DFT results

1. Ga2Al3N3P2 (R3m), Ge substituting for P (next to 1 Al and 3 Ga), 1 in 8: optB86b-vdW (remark: doubtful: it includes the strain energy of another functional's geometry) substitution energy 1.5 eV
2. Sc2GeSe4 (I41/amd), Pb substituting for Ge, 1 in 4: r²SCAN+rVV10 substitution energy -0.7 eV